{"compound": "monoclinic HfZrSn2S8", "space_group": "C2/m", "system": "Cl_S (next to 1 Hf, 1 Sn and 1 Zr), 1 in every 32 substituted", "method": "PBEsol", "substitution energy E_sub [eV]": -1.27}
{"compound": "Nb4VMo3Cr16", "space_group": "P-43m", "method": "MS-PBEl", "remark": "doubtful: it includes the strain energy of another functional's geometry", "formation energy per atom [eV per atom]": 0.17}
{"compound": "NiNbO4", "space_group": "C2/m", "system": "(001) surface, 12.2 Å film", "method": "r2SCAN", "E_vac − EF [eV]": 6.52}
{"compound": "tetragonal LaNi9In2(100)", "space_group": "P4/mbm", "system": "8.2-Å-thick slab", "method": "r2SCAN", "magnetic moment per atom [μ_B/atom]": 0.33}
{"compound": "rhombohedral Ti2NAs", "space_group": "R3m", "system": "v_Ti[0] (site 1 of 2), 28-atom cell, chemical potentials of the pure elements", "method": "r2SCAN+SOC", "remark": "doubtful: it includes the strain energy of another functional's geometry", "defect formation energy [eV]": 3.81}
{"compound": "tetragonal MgNi2O4", "space_group": "I41/amd", "method": "r2SCAN", "a-axis lattice constant [Å]": 5.605, "unit-cell edge length c [Å]": 8.818}
{"compound": "rhombohedral Rb3K2CuAsP", "space_group": "R3m", "method": "r2SCAN", "remark": "doubtful", "harmonic mean of the directional hole effective masses [m_0]": 1.488}
{"compound": "Pt12GaSn3", "space_group": "P4/mmm", "system": "Pd substituting for Pt (site 2 of 5), 1 in 24", "method": "r2SCAN", "a-axis lattice constant [Å]": 4.000, "unit-cell edge length c [Å]": 15.95, "⟨dNN⟩ (dopant site, 12-fold coordination) [Å]": 2.839, "lattice volume change on a per-atom basis [%]": -0.099}